DFT results

LiO (Pnma) was studied in GGA-PBEsol, where its lowest optical phonon at the zone centre (negative if imaginary) equals 88.83 cm⁻¹. YAgF4 (P4/mmm) (constrained to the LaAgF4 lattice) was studied in PBE0-1/3, where its calculated smallest direct gap equals 6.435 eV and its median energy of the optical transitions equals 14.95 eV.